Within GGA-PBEsol, a single S atom adsorbed on Rh(111) is found to have a shortest interatomic distance to Rh at the equilibrium adsorption site (lowest in energy) of 2.24 Å, a zad − z_top(clean) at the lowest-energy site of 1.67 Å, a Bader charge at the lowest-energy site of -0.22 e, a magnitude of the adatom's Hirshfeld magnetic moment (spin only) at the lowest-energy site of 0.00 μB and a relative energy of the hcp site with respect to the fcc site of 0.017 eV.